First-principles data

AlPO4 in I4/m by r²SCAN -> shear modulus 35 GPa, modulus of elasticity 92 GPa [measured: AlPO4 (berlinite, P3121): shear modulus 33 GPa (single crystal, 298 K, isotropic average)]
Li2Pd2H in Cmce by GGA-PBEsol -> shear modulus 32 GPa, modulus of elasticity 84 GPa